DFT results

[DFT-r2SCAN] amorphous InGaZnO₄, Zn atom (bonded to 4 O; 2.67 Å from the defect) at an O vacancy (charge +2; the missing O was bonded to 1 Ga and 3 Zn; nearest metals Zn at 2.1 Å, Zn at 2.6 Å, Zn at 2.7 Å, Ga at 2.9 Å and In at 3.5 Å) (remark: not checked against measurements; a learned potential made the glass; without the cell's charged background, about 0.2 eV higher per unit of positive charge; with the core hole its sign may differ): ΔEB(Zn 1s, initial state) with respect to the pristine-film Zn average = 0.49 eV, initial-state zinc 1s core-electron binding energy minus that of the same atom without the defect = 0.29 eV
[DFT-r2SCAN] amorphous phase of In-Ga-Zn-O with 1:3:2 cation stoichiometry, Zn atom (bonded to 4 O; to 3 O without the defect; 3.06 Å from the defect) at an O vacancy (charge 0; the missing O was bonded to 3 In and 1 Ga; nearest metals Ga at 1.7 Å, In at 2.2 Å, In at 2.5 Å, In at 2.6 Å and Zn at 3.1 Å) (remark: not checked against measurements; a learned potential made the glass; with the core hole its sign may differ): ΔEB(Zn 1s, initial state) with respect to the pristine-film Zn average = 0.35 eV, initial-state zinc 1s core-electron binding energy minus that of the same atom without the defect = -0.24 eV
[DFT-r2SCAN] amorphous phase of In-Ga-Zn-O with 1:1:2 cation stoichiometry, Zn atom (bonded to 4 O; 3.29 Å from the defect) at interstitial H (charge +1; as a hydroxyl; nearest metals Ga at 2.4 Å, Zn at 2.6 Å, Zn at 2.8 Å, Ga at 2.8 Å and In at 3.0 Å) (remark: not checked against measurements; a learned potential made the glass; without the cell's charged background, about 0.2 eV higher per unit of positive charge; with the core hole its sign may differ): ΔEB(Zn 1s, initial state) with respect to the pristine-film Zn average = 0.01 eV, initial-state zinc 1s core-electron binding energy minus that of the same atom without the defect = 0.07 eV
[DFT-r2SCAN] amorphous phase of In-Ga-Zn-O with 1:1:4 cation stoichiometry, Zn atom (bonded to 4 O; 3.32 Å from the defect) at an O vacancy (charge +2; the missing O was bonded to 4 Zn; nearest metals Zn at 2.0 Å, Zn at 2.1 Å, Zn at 2.2 Å, Zn at 2.8 Å and Zn at 3.3 Å) (remark: not checked against measurements; a learned potential made the glass; without the cell's charged background, about 0.2 eV higher per unit of positive charge; with the core hole its sign may differ): ΔEB(Zn 1s, initial state) with respect to the pristine-film Zn average = 0.50 eV, initial-state zinc 1s core-electron binding energy minus that of the same atom without the defect = 0.24 eV